[r2SCAN] Ag2H2OFI (space group P21), neutral Ag vacancy (VAg) (7-fold site), supercell of 28 atoms: calculated widest gap in the density of states around E_F = 2.018 eV, calculated HOMO-LUMO energy gap ΔE_HL = 0.000 eV
[r2SCAN] GaAl4Sb5 (space group I-4m2), (100) surface, 6.5 Å film: ionisation energy = 5.08 eV
[HSE12] CaScCuS2Te (space group Cmcm): calculated widest gap in the density of states around E_F = 1.082 eV, calculated HOMO-LUMO energy gap ΔE_HL = 1.082 eV
[r2SCAN] Ti2IrO5 (space group C2/m): mean atomic volume = 11.8 Å3/atom